Task: estimate the DFT (PBE) result for Al₂Ga₂NP₃ (space group Fmm2).
Answer: avg. distance from N to its 4 NNs 1.996 Å